Formula	Symmetry	System	Theory	Remark	Result	measured
calcium indium sulfide	Imma	-	DD-RSH-CAM with spin-orbit coupling	-	calculated band gap 1.77 eV	CaIn2S4 (Fd-3m): optical gap = 2.03 eV (powder, direct, hydrothermal microspheres, UV-Vis DRS Tauc plot)
ScAg2	I4/mmm	(001) surface	r2SCAN+rVV10	-	E$_{surf}$ 1.76 J/m²	-
Ti$_{6}$GaC$_{4}$	Cmcm	-	DFT-r2SCAN	-	E$_{form}$ -0.90 eV per atom	-
CdIn$_{4}$Sb$_{4}$Se	Cm	-	r2SCAN+rVV10	-	E$_{form}$ -0.28 eV per atom	-
PrMgIn	P-62m	-	DFT-r2SCAN	-	E$_{form}$ -0.54 eV per atom	-
NbPd$_{2}$	Immm	-	DFT-r2SCAN	-	shear modulus μ 80 GPa; Young's modulus 214 GPa	-
Ni$_{2}$AlO$_{4}$	Fd$\bar{3}$m	(100) facet	RPBE	-	DFT-RPBE adsorption energy E$_{ads}$ of H -0.82 eV	-
lithium triniobate	P2$_{1}$/c	Li self-interstitial	r2SCAN, against HSE06's band edges	-	donor ionization energy 0.53 eV; depth of the deepest CTL from the closest band edge 0.53 eV	-
Ba$_{3}$IrAu	P2$_{1}$/m	-	DFT-r2SCAN	the magnetic order is undecided	maximum atomic magnetic moment μ$_{max}$ 0.03 μB; net magnetization 0.01 T; Fermi-level spin polarization magnitude 13 %	-
CuAu-type InGaP$_{2}$	-	(100) facet	r2SCAN+rVV10	from the mean of two faces 0.3 eV apart	semilocal EA 3.98 eV; ionisation energy I at the semilocal level 5.37 eV	-
LaPd$_{2}$Au	Pmma	-	DFT-r2SCAN	-	crystallographic density D$_{x}$ 11.07 g/cc; decomposition energy ΔE$_{d}$ (compound minus competing phases) 23 meV/atom; cohesive energy 4.67 eV per atom; density of states at the Fermi level 0.27 per eV per atom	-
Ca$_{2}$AgO$_{2}$Br$_{2}$	I4/mmm	-	r2SCAN+rVV10	-	calculated band gap 0.00 eV	-